Simulation summary

formula  case  theory  remark  result
BF(ads) on B-precovered Mo(110) with an B areal density of 23.2 × 10^14 cm⁻²  supercell area of 1.12 nm²  rev-vdW-DF2  -  nearest-neighbour distance from adsorbate B to surface B 1.91 Å; nearest surface Mo distance from adsorbate B 2.75 Å; B–F bond length in the adsorbate 1.35 Å
BH2(ads) on B-precovered Rh(111) with an B areal density of 23.8 × 10^14 cm⁻²  supercell area of 1.01 nm²  rev-vdW-DF2  the surface itself rearranges; the layer rearranges into a lower form than its reference; an adsorbed state may be short-lived; the layer has a lower arrangement that the search missed  nearest-neighbour distance from adsorbate B to surface B 1.72 Å; nearest surface B distance from adsorbate H 1.32 Å; longest B–H bond in the adsorbed species 1.34 Å